Computed values

Compound  Symmetry  Case  Functional  Remark  Work function Φ [eV]
PtPdGeSi  Pmn21  (100) surface, 3.6 Å film  r2SCAN+rVV10  doubtful  4.99